crystal & space group & case & functional & result \\
\hline
Mg2Cu3Zn & P63/mmc & - & DFT (r2SCAN) & r2SCAN plasma frequency 5.96 eV; ρ(300 K) for 8 nm × 8 nm wire from r2SCAN 15.1 μΩ-cm; Ziman resistivity ρ$_e$-ph at T = 77 K (r²SCAN) 1.24 μΩ-cm; Drude mean free time of electrons at 300 K from the r2SCAN functional 16.4 fs; phonon-limited (1/ρ)(dρ/dT) at T = 300 K from r2SCAN 0.366 % per K; ratio of the largest to the smallest principal resistivity 1.96 \\
SrCa$_3$Si$_4$ & Pmm2 & - & DFT (r2SCAN) & r2SCAN plasma frequency 2.48 eV; ρ(300 K) for 8 nm × 8 nm wire from r2SCAN 47.9 μΩ-cm; phonon-limited electrical resistivity at 77 K from the Ziman formula 5.07 μΩ-cm; Drude mean free time of electrons at 300 K from the r2SCAN functional 17.2 fs; phonon-limited (1/ρ)(dρ/dT) at T = 300 K from r2SCAN 0.388 % per K; resistivity anisotropy ρ$_{max}$/ρ$_{min}$ (r2SCAN) 3.09 \\
LaY$_3$Se$_4$ & P6$_3$/mmc & - & DFT (r2SCAN) & r2SCAN plasma frequency 3.44 eV; ρ(300 K) for 8 nm × 8 nm wire from r2SCAN 60.5 μΩ-cm; phonon-limited electrical resistivity at 77 K from the Ziman formula 14.14 μΩ-cm; Drude mean free time of electrons at 300 K from the r2SCAN functional 5.9 fs; phonon-limited (1/ρ)(dρ/dT) at T = 300 K from r2SCAN 0.346 % per K; resistivity anisotropy ρ$_{max}$/ρ$_{min}$ (r2SCAN) 1.96 \\
Zr$_4$Zn$_2$O & C2/m & - & DFT (r2SCAN) & r2SCAN plasma frequency 3.64 eV; ρ(300 K) for 8 nm × 8 nm wire from r2SCAN 54.6 μΩ-cm; Ziman resistivity ρ$_e$-ph at T = 77 K (r²SCAN) 14.38 μΩ-cm; Drude mean free time of electrons at 300 K from the r2SCAN functional 4.4 fs; phonon-limited (1/ρ)(dρ/dT) at T = 300 K 0.360 % per K; resistivity anisotropy ρ$_{max}$/ρ$_{min}$ (r2SCAN) 3.26 \\
Zr$_4$BN$_3$ & Pm-3m & - & DFT (r2SCAN) & r2SCAN plasma frequency 5.38 eV; ρ(300 K) for 8 nm × 8 nm wire from r2SCAN 34.9 μΩ-cm; Ziman resistivity ρ$_e$-ph at T = 77 K (r²SCAN) 2.11 μΩ-cm; Drude mean free time of electrons at 300 K from the r2SCAN functional 7.3 fs; phonon-limited (1/ρ)(dρ/dT) at T = 300 K from r2SCAN 0.441 % per K; resistivity anisotropy ρ$_{max}$/ρ$_{min}$ (r2SCAN) 1.00 \\
Sn4SbTe7 & P-3m1 & - & the bands' velocities (r2SCAN, with PBEsol's spin-orbit correction) & r2SCAN plasma frequency 2.24 eV \\
Re$_2$N & P6$_3$/mmc & - & the bands' velocities (r2SCAN, with PBEsol's spin-orbit correction) & r2SCAN plasma frequency 5.23 eV \\
Zr$_2$Ta$_2$C$_3$ & C2/m & - & DFT (r2SCAN) & r2SCAN plasma frequency 4.05 eV; ρ(300 K) for 8 nm × 8 nm wire from r2SCAN 27.0 μΩ-cm; Ziman resistivity ρ$_e$-ph at T = 77 K (r²SCAN) 2.02 μΩ-cm; Drude mean free time of electrons at 300 K from the r2SCAN functional 15.1 fs; phonon-limited (1/ρ)(dρ/dT) at T = 300 K from r2SCAN 0.448 % per K; ratio of the largest to the smallest principal resistivity 2.23 \\
La$_2$Rh$_4$Ga$_3$ & Cmce & - & DFT (r2SCAN) & r2SCAN plasma frequency 2.70 eV; ρ(300 K) for 8 nm × 8 nm wire from r2SCAN 75.5 μΩ-cm; Ziman resistivity ρ$_e$-ph at T = 77 K (r²SCAN) 13.06 μΩ-cm; Drude mean free time of electrons at 300 K from the r2SCAN functional 10.0 fs; phonon-limited (1/ρ)(dρ/dT) at T = 300 K from r2SCAN 0.348 % per K; ratio of the largest to the smallest principal resistivity 1.59 \\
Li$_3$In$_2$ & R-3m & - & DFT (r2SCAN) & r2SCAN plasma frequency 5.49 eV; ρ(300 K) for 8 nm × 8 nm wire from r2SCAN 27.5 μΩ-cm; phonon-limited electrical resistivity at 77 K from the Ziman formula 1.89 μΩ-cm; Drude mean free time of electrons at 300 K from the r2SCAN functional 13.9 fs; phonon-limited (1/ρ)(dρ/dT) at T = 300 K from r2SCAN 0.371 % per K; resistivity anisotropy ρ$_{max}$/ρ$_{min}$ (r2SCAN) 1.55 \\
Ti$_2$AlSi$_3$ & Amm2 & - & DFT (r2SCAN) & r2SCAN plasma frequency 3.35 eV; ρ(300 K) for 8 nm × 8 nm wire from r2SCAN 29.7 μΩ-cm; Ziman resistivity ρ$_e$-ph at T = 77 K (r²SCAN) 1.43 μΩ-cm; Drude mean free time of electrons at 300 K from the r2SCAN functional 20.9 fs; phonon-limited (1/ρ)(dρ/dT) at T = 300 K 0.425 % per K; resistivity anisotropy ρ$_{max}$/ρ$_{min}$ (r2SCAN) 2.73 \\
Mg$_7$Au$_2$In & I4/mmm & - & the bands' velocities (r2SCAN, with PBEsol's spin-orbit correction) & r2SCAN plasma frequency 5.81 eV \\
Ho$_4$Rh$_7$Ge$_6$ & Im-3m & - & DFT (r2SCAN) & r2SCAN plasma frequency 2.88 eV; τ$_{Drude}$(300 K) 11.5 fs; phonon-limited (1/ρ)(dρ/dT) at T = 300 K 0.360 % per K; ratio of the largest to the smallest principal resistivity 1.00; smallest principal value of the phonon-limited resistivity tensor at 300 K 51.44 μΩ-cm \\
Ni$_3$PdSi$_4$ & P2$_1$/m & - & DFT (r2SCAN) & r2SCAN plasma frequency 5.05 eV; ρ(300 K) for 8 nm × 8 nm wire from r2SCAN 19.3 μΩ-cm; phonon-limited electrical resistivity at 77 K from the Ziman formula 1.86 μΩ-cm; Drude mean free time of electrons at 300 K from the r2SCAN functional 13.6 fs; phonon-limited (1/ρ)(dρ/dT) at T = 300 K from r2SCAN 0.380 % per K; resistivity anisotropy ρ$_{max}$/ρ$_{min}$ (r2SCAN) 1.33 \\
TmPdZn & P-62m & - & DFT (r2SCAN) & r2SCAN plasma frequency 4.03 eV; ρ(300 K) for 8 nm × 8 nm wire from r2SCAN 43.5 μΩ-cm; Ziman resistivity ρ$_e$-ph at T = 77 K (r²SCAN) 11.30 μΩ-cm; Drude mean free time of electrons at 300 K from the r2SCAN functional 5.7 fs; phonon-limited (1/ρ)(dρ/dT) at T = 300 K from r2SCAN 0.343 % per K; ratio of the largest to the smallest principal resistivity 1.76 \\
AlZr$_4$N$_3$ & P6$_3$/mmc & - & DFT (r2SCAN) & r2SCAN plasma frequency 2.58 eV; ρ(300 K) for 8 nm × 8 nm wire from r2SCAN 79.5 μΩ-cm; Ziman resistivity ρ$_e$-ph at T = 77 K (r²SCAN) 5.61 μΩ-cm; Drude mean free time of electrons at 300 K from the r2SCAN functional 11.5 fs; phonon-limited (1/ρ)(dρ/dT) at T = 300 K from r2SCAN 0.438 % per K; resistivity anisotropy ρ$_{max}$/ρ$_{min}$ (r2SCAN) 1.15 \\
Sr$_5$Al$_5$Sn & P-6m2 & - & the bands' velocities (r2SCAN, with PBEsol's spin-orbit correction) & r2SCAN plasma frequency 2.51 eV \\
TiTc2Bi & Fm-3m & spin-orbit: if heavy & the bands' velocities (r2SCAN, with PBEsol's spin-orbit correction) & r2SCAN plasma frequency 3.99 eV \\
Tb$_3$MgCd$_2$ & Cmmm & - & DFT (r2SCAN) & r2SCAN plasma frequency 3.06 eV; ρ(300 K) for 8 nm × 8 nm wire from r2SCAN 78.3 μΩ-cm; Ziman resistivity ρ$_e$-ph at T = 77 K (r²SCAN) 13.85 μΩ-cm; Drude mean free time of electrons at 300 K from the r2SCAN functional 7.9 fs; phonon-limited (1/ρ)(dρ/dT) at T = 300 K from r2SCAN 0.345 % per K; ratio of the largest to the smallest principal resistivity 1.16 \\
TaMo$_2$B$_2$ & P4/mbm & - & the bands' velocities (r2SCAN, with PBEsol's spin-orbit correction) & r2SCAN plasma frequency 4.60 eV \\
Sm2InGe2 & P4/mbm & - & DFT (r2SCAN) & r2SCAN plasma frequency 3.50 eV; ρ(300 K) for 8 nm × 8 nm wire from r2SCAN 48.9 μΩ-cm; Ziman resistivity ρ$_e$-ph at T = 77 K (r²SCAN) 9.91 μΩ-cm; Drude mean free time of electrons at 300 K from the r2SCAN functional 7.8 fs; phonon-limited (1/ρ)(dρ/dT) at T = 300 K from r2SCAN 0.349 % per K; ratio of the largest to the smallest principal resistivity 1.83 \\
Pd$_5$Se$_2$ & C2/c & - & DFT (r2SCAN) & r2SCAN plasma frequency 2.71 eV; ρ(300 K) for 8 nm × 8 nm wire from r2SCAN 121.7 μΩ-cm; Ziman resistivity ρ$_e$-ph at T = 77 K (r²SCAN) 22.31 μΩ-cm; Drude mean free time of electrons at 300 K from the r2SCAN functional 6.2 fs; phonon-limited (1/ρ)(dρ/dT) at T = 300 K from r2SCAN 0.345 % per K; ratio of the largest to the smallest principal resistivity 1.31 \\
Sc3Ir4Al & Pmmm & - & DFT (r2SCAN) & r2SCAN plasma frequency 1.73 eV; ρ(300 K) for 8 nm × 8 nm wire from r2SCAN 10.1 μΩ-cm; Ziman resistivity ρ$_e$-ph at T = 77 K (r²SCAN) 0.88 μΩ-cm; Drude mean free time of electrons at 300 K from the r2SCAN functional 272 fs; phonon-limited (1/ρ)(dρ/dT) at T = 300 K 0.379 % per K; resistivity anisotropy ρ$_{max}$/ρ$_{min}$ (r2SCAN) 4.65 \\
LaMg3Ga2 & C2/m & - & DFT (r2SCAN) & r2SCAN plasma frequency 3.20 eV; ρ(300 K) for 8 nm × 8 nm wire from r2SCAN 60.9 μΩ-cm; Ziman resistivity ρ$_e$-ph at T = 77 K (r²SCAN) 6.72 μΩ-cm; Drude mean free time of electrons at 300 K from the r2SCAN functional 12.9 fs; phonon-limited (1/ρ)(dρ/dT) at T = 300 K 0.355 % per K; resistivity anisotropy ρ$_{max}$/ρ$_{min}$ (r2SCAN) 1.21 \\
Ti$_3$TaGe$_2$C$_2$ & P3m1 & - & the bands' velocities (r2SCAN, with PBEsol's spin-orbit correction) & r2SCAN plasma frequency 4.79 eV \\
Ho$_2$Rh$_5$B$_4$ & Fmmm & - & DFT (r2SCAN) & r2SCAN plasma frequency 3.07 eV; ρ(300 K) for 8 nm × 8 nm wire from r2SCAN 57.6 μΩ-cm; phonon-limited electrical resistivity at 77 K from the Ziman formula 7.54 μΩ-cm; Drude mean free time of electrons at 300 K from the r2SCAN functional 10.0 fs; phonon-limited (1/ρ)(dρ/dT) at T = 300 K from r2SCAN 0.393 % per K; resistivity anisotropy ρ$_{max}$/ρ$_{min}$ (r2SCAN) 1.99 \\
HfZrC2 & P4/mmm & - & DFT (r2SCAN) & r2SCAN plasma frequency 3.30 eV; ρ(300 K) for 8 nm × 8 nm wire from r2SCAN 39.7 μΩ-cm; Ziman resistivity ρ$_e$-ph at T = 77 K (r²SCAN) 1.01 μΩ-cm; Drude mean free time of electrons at 300 K from the r2SCAN functional 27.3 fs; phonon-limited (1/ρ)(dρ/dT) at T = 300 K from r2SCAN 0.508 % per K; ratio of the largest to the smallest principal resistivity 1.07 \\
Zr$_4$GaN$_2$ & Cmcm & - & DFT (r2SCAN) & r2SCAN plasma frequency 3.27 eV; ρ(300 K) for 8 nm × 8 nm wire from r2SCAN 27.9 μΩ-cm; Ziman resistivity ρ$_e$-ph at T = 77 K (r²SCAN) 4.47 μΩ-cm; Drude mean free time of electrons at 300 K from the r2SCAN functional 12.2 fs; phonon-limited (1/ρ)(dρ/dT) at T = 300 K from r2SCAN 0.400 % per K; resistivity anisotropy ρ$_{max}$/ρ$_{min}$ (r2SCAN) 3.40 \\
TaGe & P213 & - & the bands' velocities (r2SCAN, with PBEsol's spin-orbit correction) & r2SCAN plasma frequency 4.12 eV \\
NiAuGe$_2$ & P-3m1 & - & the bands' velocities (r2SCAN, with PBEsol's spin-orbit correction) & r2SCAN plasma frequency 6.13 eV \\
TaW$_2$ & I4/mmm & spin-orbit: if heavy & the bands' velocities (r2SCAN, with PBEsol's spin-orbit correction) & r2SCAN plasma frequency 6.35 eV \\
Y$_3$As$_2$Te & P-3m1 & - & DFT (r2SCAN) & r2SCAN plasma frequency 3.41 eV; ρ(300 K) for 8 nm × 8 nm wire from r2SCAN 41.7 μΩ-cm; Ziman resistivity ρ$_e$-ph at T = 77 K (r²SCAN) 2.96 μΩ-cm; Drude mean free time of electrons at 300 K from the r2SCAN functional 21.2 fs; phonon-limited (1/ρ)(dρ/dT) at T = 300 K from r2SCAN 0.363 % per K; resistivity anisotropy ρ$_{max}$/ρ$_{min}$ (r2SCAN) 2.97 \\